With HSE06, we obtain for In4PN2Sb [Pm] a ΔEf of 0.10 eV/atom.

Calculations on VRhGa [I4mm] with r²SCAN+rVV10 yield a ΔEf of -0.48 eV/atom.

Calculations on Sb4SSeTe4 [Pm] with PET-OMAD-S+D3(BJ) (machine-learned potential) yield a ΔEf of -0.16 eV/atom.

With PET-OMAD-S (machine-learned potential), we obtain for MgGa2 [R32] a ΔEf of -0.07 eV/atom. When MgGa2 (phase not stated) is measured, the formation enthalpy is -27.72 kJ/mol (derived from measured fusion and liquid mixing enthalpies, fusion and mixing calorimetry).

With PBEsol, we obtain for LiBeZrAu [F-43m] a ΔEf of -0.28 eV/atom.

With r²SCAN+D3(BJ), we obtain for LaBr2I [R-3m] a ΔEf of -2.16 eV/atom.

Calculations on Ba3BPO3 [P63/mmc] with MS-PBEl yield a ΔEf of -2.29 eV/atom.

With PBEsol, we obtain for Be2CdZnTe2Se2 [Pmm2] a ΔEf of -0.47 eV/atom.

With r2SCAN, we obtain for CaMgZn2Cd [I-4m2] a ΔEf of -0.22 eV/atom.

With PBEsol, we obtain for Ge3SnS3Se [R3m] a ΔEf of -0.31 eV/atom.

Calculations on Sn4HfS4Se6 [P3m1] with r²SCAN+D3(BJ) yield a ΔEf of -0.73 eV/atom.

With PBEsol, we obtain for KSnAs [R3m] a ΔEf of -0.38 eV/atom.